First-principles data

## HfZrTi₂O₈ (No. 82)
DFT (PBEsol) results
remark: doubtful: it includes the strain energy of another functional's geometry
formation energy per atom: -3.36 eV atom⁻¹

## CsKSe₃ (No. 36)
DFT-LDA results
formation energy per atom: -0.84 eV atom⁻¹

## Co₆Ni₂Si₃Ge (No. 6)
DFT-LDA results
remark: doubtful: it includes the strain energy of another functional's geometry
formation energy per atom: -0.40 eV atom⁻¹

## Mg₂Zn₃CdO₆ (No. 8)
SevenNet-0 (machine-learned potential) results
formation energy per atom: -1.78 eV atom⁻¹

## HfN (P63/mmc)
DFT (PBE) results
formation energy per atom: -1.63 eV atom⁻¹
lab value: HfN (Fm-3m): formation enthalpy = -373.6 kJ/mol (298.15 K)

## VSnS₂Se₂ (No. 12)
DFT-LDA results
remark: doubtful: it includes the strain energy of another functional's geometry
formation energy per atom: -0.54 eV atom⁻¹

## HfSSe (No. 156)
DFT (PBE) results
remark: doubtful: it includes the strain energy of another functional's geometry
formation energy per atom: -1.51 eV atom⁻¹

## alpha-germanium(II) sulfide, two-dimensional crystal, 1 ML
rev-vdW-DF2 results
formation energy per atom: -0.25 eV atom⁻¹

## ScAlP₂ (No. 156)
DFT (PBEsol) results
formation energy per atom: -0.69 eV atom⁻¹

## SnSi₂Ge₃ (No. 119)
PET-OMat-S (machine-learned potential) results
formation energy per atom: 0.07 eV atom⁻¹

## Ga6P2As3Sb (Cm)
PET-MAD-S 1.6 (machine-learned potential) results
formation energy per atom: -0.39 eV atom⁻¹

## Ga₂AlSb₃ (No. 156)
DFT (PBE) results
formation energy per atom: -0.16 eV atom⁻¹

## PdPt₃Se₈ (No. 148)
MACE-MPA-0 (machine-learned potential) results
formation energy per atom: -0.24 eV atom⁻¹

## VCoSi (No. 216)
r2SCAN meta-GGA results
formation energy per atom: -0.54 eV atom⁻¹

## 1T-niobium(IV) selenide (No. 164), two-dimensional crystal, 1 ML
r2SCAN meta-GGA results
remark: doubtful: it includes the strain energy of another functional's geometry
formation energy per atom: -0.93 eV atom⁻¹

## Cs₂RbSn₃Br₉ (No. 164)
rSCAN results
remark: doubtful: it includes the strain energy of another functional's geometry
formation energy per atom: -1.43 eV atom⁻¹

## LaYTe6 (Amm2)
DFT-LDA results
remark: doubtful: it includes the strain energy of another functional's geometry
formation energy per atom: -1.03 eV atom⁻¹

## aluminum orthoniobate (No. 4)
DFT-LDA results
remark: doubtful: it includes the strain energy of another functional's geometry
formation energy per atom: -3.09 eV atom⁻¹

## AuCu₃ (No. 187)
DFT (PBE) results
formation energy per atom: 0.06 eV atom⁻¹
lab value: AuCu3 (phase not stated): formation enthalpy = -27.5 kJ/mol, or -0.0712 eV/atom (298 K)

## CsRb₃Au₇Sn₂ (No. 160)
r2SCAN meta-GGA results
formation energy per atom: -0.40 eV atom⁻¹

## Sc₂YInO₆ (No. 146)
r2SCAN meta-GGA results
formation energy per atom: -3.31 eV atom⁻¹

## h-magnesium monoxide (No. 194)
DFT (PBE) results
formation energy per atom: -2.69 eV atom⁻¹
lab value: MgO (periclase, Fm-3m): formation enthalpy = -601.7 kJ/mol (298 K, coarse crystals)

## Ru₃Ir₅ (No. 38)
SevenNet-0 (machine-learned potential) results
formation energy per atom: -0.04 eV atom⁻¹

## LiRuGa₂ (No. 225)
DFT (PBE) results
formation energy per atom: -0.34 eV atom⁻¹